DFT results

When B4CO4 [No. 82] is calculated with GGA-PBEsol, the frequency of the lowest Γ-point optical mode (negative values denote imaginary frequencies) is 475.1 cm⁻¹.
When BaMgBiH [P4/nmm] is calculated with MACE-MPA-0 (machine-learned potential), the frequency of the lowest Γ-point optical mode (negative values denote imaginary frequencies) is 57.19 cm⁻¹.
When Fe5Pt4Pd [P2/m] is calculated with PET-OMat-S (machine-learned potential), the frequency of the lowest Γ-point optical mode (negative values denote imaginary frequencies) is 67.10 cm⁻¹.
When Ba2Sr8Mg [No. 12] is calculated with PET-MAD-S 1.6 (machine-learned potential), the frequency of the lowest Γ-point optical mode (negative values denote imaginary frequencies) is 38.12 cm⁻¹.